B3NPAs (No. 8), (0 1 0) slab, 8.9 Å slab; HSE (remark: doubtful: it includes the strain energy of another functional's geometry); surface formation energy: -0.31 J m⁻²
MgLa2Zn (P4/mmm); HISS; N(E) within ~0.2 eV of EF: 0.694 states/eV per atom; average Fermi velocity: 3.685 10⁵ m/s
BaMoO3 (No. 166); GGA-PBEsol; N(E) within ~0.4 eV of EF: 0.390 states/eV per atom
C15b MgYNi4; GGA-PBEsol; N(E) within ~0.4 eV of EF: 0.848 states/eV per atom
La4CSe3 (No. 13); GGA-PBEsol; N(E) within ~0.4 eV of EF: 0.393 states/eV per atom; Voigt–Reuss–Hill shear modulus: 41.46 GPa; Young's modulus (Voigt–Reuss–Hill average): 105.8 GPa; νH: 0.276; aggregate compressional wave velocity VP: 4.544 km s⁻¹; polycrystalline transverse sound velocity: 2.528 km s⁻¹
Sc6SbSe5 (No. 12), (0 1 0) slab, 5.8 Å slab; GGA-PBEsol; N(E) within ~0.2 eV of EF: 0.623 states/eV per atom
beta-molybdenum digermanide (No. 139), (1 0 0) slab, 4.9 Å slab; r²SCAN; electron work function: 4.78 eV
Ca3PtGa3Sn2 (No. 157), point defect Zn_{Sn}, on 1 of 6 sublattice sites; r²SCAN+D3(BJ)-ATM (remark: doubtful: it includes the strain energy of another functional's geometry); energy of substitution: 0.76 eV